PW6B95-D3(BJ)//ωB97X-D3(BJ) predicts that gaseous Co(NH2NH)(tmeda)Cl (tmeda: tetramethylethylenediamine) has an energy of the doublet relative to the quartet of 28.7 kJ/mol. BEEF-vdW on rev-vdW-DF2 geometries gives an ordered monolayer of the amine C4H11N (R-NH2 → RNH2*, R = butyl) on (110) face of bare tungsten (remark: this kind of calculation missed its lab check) a packing density with the lowest energy per molecule (out of 3.54, 4.04 and 4.72) of 3.54 molecules/nm². HSE06 on r2SCAN geometries predicts that an O atom (bonded to 1 In and 1 Ga; 3.59 Å from the defect) at interstitial H (charge -1; as H on metal; nearest metals Zn at 1.7 Å, In at 1.9 Å, Zn at 3.0 Å, Ga at 3.3 Å and Ga at 3.5 Å) in low-density amorphous structure of InGaZnO4 at 5.53 grams per cubic centimetre (remark: such values missed their lab check; a learned potential made the glass; usually not the lowest form at this charge) has a quadrupole coupling C_Q of ¹⁷O of 5.04 MHz. PBE0-D3(BJ)//ωB97X-D3(BJ) gives gaseous GeH3Me (name: methylgermane) (remark: not checked against measurements) a vertical ionization energy of 11.14 eV and an adiabatic ionization energy (the cation is in loosely held pieces) of 9.62 eV. PBE0-D3(BJ)//ωB97X-D3(BJ) predicts that the gas-phase dissociative ionization e⁻ + SnEtCl → SnCl⁺ + C2H5 + 2 e⁻ (remark: not checked against measurements) has a thermochemical threshold energy at 0 K of 9.28 eV. rev-vdW-DF2//r2SCAN+rVV10 gives the reaction CH3* + H* → CH4(g) (recombinative desorption) at two top atoms that surface each other across a trough (Si-CH3 and Si-H) on H-terminated Si(110) except at the reaction site (1.25 nm² cell) (remark: not checked against measurements) a reaction energy (to the separated products) of 1.95 eV, a reaction energy (to the adsorbed products, before desorption) of 1.84 eV and a desorption energy of the gaseous product of 0.10 eV. ωB97X-D3(BJ) gives gaseous ZrCp(OH)⁺ (doublet, cation of: (cyclopentadienyl)(hydroxo)zirconium) a shortest Zr-C distance (center to ligand) of 2.383 Å, a longest Zr-C distance (center to ligand) of 2.502 Å, a Zr-O distance of 1.906 Å and a Cp-Zr-O angle of 170 degrees. transition-state theory on r2SCAN+rVV10 predicts that one Ne atom in a-C:H with 36 at.% H (modeled as C96H54) (at one cell's bottleneck, centred 1.89 Å from the nearest atom of the undisturbed glass, closest contact Ne to H 1.99 Å) (remark: not checked against measurements; the glass is a bond-switching model; uncertain by an order of magnitude or more; a real film may be far more permeable) has a log10 of the permeability in mol/(m s Pa) (that cell's, dilute gas, 25 °C) of -20.4, a log10 of the permeability in mol/(m s Pa) (that cell's, dilute gas, 200 °C) of -17.8 and a log10 of the permeability in mol/(m s Pa) (that cell's, dilute gas, 400 °C) of -16.5. HSE predicts that O incorporated on the N sublattice in h-BN (P6_3/mmc) (at the measured lattice, charge 0, spin 1/2, about Cs symmetry, nucleus: N with 3 B at 1.42 to 1.47 Å, 1.47 Å from the atom with the most spin, mean of 2 alike) has an isotropic ¹⁴N hyperfine coupling a of 10.6 MHz, an axial ¹⁴N hyperfine coupling b (A∥ = a + 2b) of 1.04 MHz, a quadrupole coupling eQVzz/h of ¹⁴N of -0.62 MHz, a field-gradient asymmetry η of 0.69, a net spin on the atom (in its Voronoi cell) of 0.025 electrons and a net s spin on the atom (in its PAW sphere) of 0.003 electrons. RPBE//r2SCAN+rVV10 gives the reaction Si2H6(g) → SiH3* + SiH3* (dissociative adsorption) at the two atoms of one dimer (bare Si and bare Si) on Si0.75Ge0.25(001) 2×1 surface with spectator H adatoms away from the reaction site (2.41 nm² cell) (remark: not checked against measurements; one random arrangement of the alloy) an adsorption energy before reaction (negative if bound) of 0.15 eV and a reaction energy (from the separated reactants to the product) of -1.89 eV. HSE06-D3//r2SCAN+rVV10 gives amorphous SiO2 with 4.1 F per nm², with adsorbed SiCl4 (coverage 0.69 per nm², intact) (remark: not checked against measurements; one small patch, and a learned potential made the glass; the surface is metastable, as it has a lower form) an adsorption energy (negative if bound) of -0.60 eV. HSE06-D3(BJ)//r2SCAN+rVV10 gives the reaction BCl* → B* + Cl* (decomposition of an adsorbed fragment; the group's Cl moves to a surface Ge atom that is three or more bonds from its site) bridging neighbouring atoms of two dimers in one row (Ge and Ge) on otherwise clean Si(001)-(2×1) with all first-layer atoms being Ge (2.36 nm² cell) (remark: r2SCAN+rVV10 missed its lab check on barriers; the surface rearranged as it relaxed) an activation barrier of 1.42 eV and a reverse barrier of 0.36 eV. PBE0-D3(BJ) predicts that gaseous BiMe2(NEtMe) has a dipole moment of 0.86 D, a HOMO energy of -5.66 eV, a computed HOMO-LUMO gap of 5.25 eV, a zero-point energy of 476.8 kJ/mol, a standard entropy at 298 K of 451 J/(mol K) and a harmonic wavenumber of the strongest infrared band of 2923 cm-1. RPBE ΔSCF on r2SCAN+rVV10 geometries predicts that a C atom (in C2H5; bonded to 3 H and C, and to Mo of the surface) of the adsorbed product of the step ZnEt2 → ZnEt* + Et* on clean (110) surface of molybdenum (coverage 0.89 per nm²) (remark: its lab check passed, but had no case like this; the product may have lower forms) has a core-level C 1s binding energy (from the Fermi level, calibrated to one measured line) of 284.96 eV. B2GP-PLYP-D3(BJ)//ωB97X-D3(BJ) gives gaseous Sc(vinyl)Cl2 (name: dichloro(vinyl)scandium) (remark: not checked against measurements) a vertical ionization energy of 10.24 eV, an adiabatic ionization energy (the cation is rearranged) of 9.05 eV, a vertical electron affinity of 0.77 eV, an adiabatic electron affinity (the anion is rearranged) of 1.18 eV and an anion vertical detachment energy (the anion is rearranged) of 1.57 eV. r2SCAN+rVV10 on r2SCAN geometries gives an Ge atom dissolved interstitially in amorphous SiO2 (Fermi level at mid-gap) (remark: not checked against measurements; a learned potential made the glass; no lower charge was tried) a most stable charge state of 0.00 e.